Simulation summary

* orthorhombic Hf₄ZnN₂ (Cmcm): r2SCAN+rVV10 ratio of the second-greatest to the greatest of the three principal plasma energies 0.65, share of sunlight that a flat surface absorbs 48 %, transmittance of daylight through a film 10 nm thick 28 %, plasmonic quality −ε1/ε2 at 633 nm 0.00, reflectance at 633 nm 48 %, contrast of the reflectance between polarisations at 633 nm 4 points
* tetragonal Ta₂Ge (I4/mcm): r2SCAN+rVV10 ratio of the second-greatest to the greatest of the three principal plasma energies 0.76, share of sunlight that a flat surface absorbs 45 %, transmittance of daylight through a film 10 nm thick 20 %, plasmonic quality −ε1/ε2 at 1550 nm 0.23, reflectance at 1550 nm 70 %, contrast of the reflectance between polarisations at 1550 nm 10 points
* ZrNb3N4 (Pm-3m): r2SCAN ratio of the second-greatest to the greatest of the three principal plasma energies 1, share of sunlight that a flat surface absorbs 13 %, transmittance of daylight through a film 10 nm thick 44 %, plasmonic quality −ε1/ε2 at 633 nm 3.51, reflectance at 633 nm 89 %, contrast of the reflectance between polarisations at 633 nm 0 points
* CaBe2Ge2-type SrPd₂Sb₂: r2SCAN ratio of the second-greatest to the greatest of the three principal plasma energies 1, share of sunlight that a flat surface absorbs 39 %, transmittance of daylight through a film 10 nm thick 57 %, plasmonic quality −ε1/ε2 at 633 nm 0.87, reflectance at 633 nm 62 %, contrast of the reflectance between polarisations at 633 nm 4 points
* tetragonal La₅IrSe₄ (I4/mmm): r2SCAN ratio of the second-greatest to the greatest of the three principal plasma energies 1, share of sunlight that a flat surface absorbs 57 %, transmittance of daylight through a film 10 nm thick 61 %, plasmonic quality −ε1/ε2 at 633 nm 0.00, reflectance at 633 nm 22 %, contrast of the reflectance between polarisations at 633 nm 13 points
* Zr4CN3 (R-3m): r2SCAN ratio of the second-greatest to the greatest of the three principal plasma energies 1, share of sunlight that a flat surface absorbs 25 %, transmittance of daylight through a film 10 nm thick 77 %, plasmonic quality −ε1/ε2 at 633 nm 4.76, reflectance at 633 nm 88 %, contrast of the reflectance between polarisations at 633 nm 0 points
* BaPt2Sb2 (C2/m): r2SCAN+rVV10 ratio of the second-greatest to the greatest of the three principal plasma energies 0.99, share of sunlight that a flat surface absorbs 45 %, transmittance of daylight through a film 200 nm thick 0.00 %, plasmonic quality −ε1/ε2 at 555 nm 0.12, reflectance at 555 nm 45 %, contrast of the reflectance between polarisations at 555 nm 16 points
* CaNiIn2 (Cmcm): r2SCAN+rVV10 ratio of the second-greatest to the greatest of the three principal plasma energies 0.86, share of sunlight that a flat surface absorbs 42 %, transmittance of daylight through a film 10 nm thick 26 %, plasmonic quality −ε1/ε2 at 633 nm 0.00, reflectance at 633 nm 47 %, contrast of the reflectance between polarisations at 633 nm 17 points
* PaPt2Al (Fm-3m): r2SCAN ratio of the second-greatest to the greatest of the three principal plasma energies 1, share of sunlight that a flat surface absorbs 38 %, transmittance of daylight through a film 200 nm thick 0.00 %, plasmonic quality −ε1/ε2 at 555 nm 0.17, reflectance at 555 nm 52 %, contrast of the reflectance between polarisations at 555 nm 0 points
* tetragonal Fe₅CoGa₂ (P4̄m2): r2SCAN ratio of the second-greatest to the greatest of the three principal plasma energies 0.98, share of sunlight that a flat surface absorbs 38 %, transmittance of daylight through a film 10 nm thick 23 %, plasmonic quality −ε1/ε2 at 633 nm 0.01, reflectance at 633 nm 56 %, contrast of the reflectance between polarisations at 633 nm 0 points
* trigonal Pt₅Ag₇ (P3̄m1): r2SCAN ratio of the second-greatest to the greatest of the three principal plasma energies 1, share of sunlight that a flat surface absorbs 29 %, transmittance of daylight through a film 10 nm thick 31 %, plasmonic quality −ε1/ε2 at 633 nm 0.74, reflectance at 633 nm 67 %, contrast of the reflectance between polarisations at 633 nm 0 points
* cubic TiRh₃ (Pm3̄m): r2SCAN ratio of the second-greatest to the greatest of the three principal plasma energies 1, share of sunlight that a flat surface absorbs 33 %, transmittance of daylight through a film 10 nm thick 9 %, plasmonic quality −ε1/ε2 at 633 nm 0.04, reflectance at 633 nm 66 %, contrast of the reflectance between polarisations at 633 nm 0 points
* ZrSiS (P4/nmm): r2SCAN ratio of the second-greatest to the greatest of the three principal plasma energies 1, share of sunlight that a flat surface absorbs 54 %, transmittance of daylight through a film 10 nm thick 29 %, plasmonic quality −ε1/ε2 at 633 nm 0.00, reflectance at 633 nm 44 %, contrast of the reflectance between polarisations at 633 nm 1 points
* Sc3Sb2Se (Immm): r2SCAN+rVV10 ratio of the second-greatest to the greatest of the three principal plasma energies 0.99, share of sunlight that a flat surface absorbs 59 %, transmittance of daylight through a film 200 nm thick 0.00 %, plasmonic quality −ε1/ε2 at 555 nm 0.00, reflectance at 555 nm 39 %, contrast of the reflectance between polarisations at 555 nm 1 points
* cubic ordered InSb₀.₇₅As₀.₂₅ (P4̄3m): r2SCAN+rVV10 (remark: only rough, in a semimetal) ratio of the second-greatest to the greatest of the three principal plasma energies 1
* hexagonal Zr₅GeSb₃ (P6₃/mcm): r2SCAN ratio of the second-greatest to the greatest of the three principal plasma energies 0.76, share of sunlight that a flat surface absorbs 43 %, transmittance of daylight through a film 10 nm thick 29 %, plasmonic quality −ε1/ε2 at 633 nm 0.13, reflectance at 633 nm 55 %, contrast of the reflectance between polarisations at 633 nm 11 points